formula & symmetry & functional & L* value & a* value & b* coordinate in CIELAB colour space & chroma (C*$_{ab}$) \\
\hline
Cu1 La1 Mg2 & Cmcm, orthorhombic & DFT-r2SCAN & 86 & -1 & 2 & 2 \\
Ga5 La4 Pd2 & P2/m, monoclinic & DFT-r2SCAN & 80 & 0.00 & 8 & 8 \\
C1 Pb1 Tm3 & Pm$\bar{3}$m, cubic & DFT-r2SCAN & 74 & -2 & 6 & 7 \\
MgInGa14 & Amm2 & DFT-r2SCAN & 95 & 0.00 & 0.00 & 0.00 \\